formula; system; method; remark; result
S substituting for Si at the (211) twin boundary in C11b MoSi2; one solute atom per 0.85 nm²; RPBE; not checked against measurements; lowest segregation energy, referenced to a substitutional site in bulk MoSi2 (negative values favour segregation) -1.08 eV
Al on the Mo site at the coincidence interface between tetragonal MoSi2(110) and Ti-terminated TiN(111); substituting on the most compressed Mo site, one solute atom per 0.71 nm², matched at 4:9 surface cells, rotated by 0.1°, TiN strained by 0.9% and 0.6%; r2SCAN meta-GGA; "not checked against measurements; an idealized interface, with no sites tried inside the TiN"; bulk-to-segregation-site energy difference for the solute, substitutional in bulk MoSi2 as reference (negative = exothermic segregation) -0.44 eV